r²SCAN run on PaLuO₄ [I4₁/amd] finished: mass density = 10.37 g/cc, energy relative to competing phases = -126 meV atom⁻¹, crystal binding energy relative to isolated atoms = 7.66 eV atom⁻¹
r2SCAN+rVV10 run on BiSnLi₂ [P4/mmm] finished: flat-surface solar absorptance = 15 %, negative of the ratio of the real to the imaginary part of the permittivity at 633 nm = 5.35, daylight transmittance at a film thickness of 10 nm = 49 %
r2SCAN+rVV10 run on Sr₂As [I4/mmm] finished: width of the spectral range with hyperbolic behavior = 0.27 eV, CIELAB chroma C*_ab = 11, perceptual lightness L* = 59, a* value = 0.00, CIE 1976 colour parameter b* = -11, plasma energy (minimum over polarisation directions) = 0.49 eV
r²SCAN run on CaSnP2Se6 [R3] finished: clamped-ion permittivity ε_∞ computed with the r2SCAN functional = 6.82
r²SCAN run on pyrite-type ZnSe₂ [Pa-3] finished: mass density = 5.91 g/cc, energy relative to competing phases = 135 meV atom⁻¹, crystal binding energy relative to isolated atoms = 2.61 eV atom⁻¹
HSE06 run on LiGa2AsSe2 [I-4m2] finished: V/N = 23.2 Å3/atom
r²SCAN run on BiHg4Se2Cl5 [P21/c] finished: ε_∞ = 5.21
phonons alone in PBEsol, at 300 K run on HfGeSe [P4/nmm] finished: electron mean free path at room temperature = 20.4 nm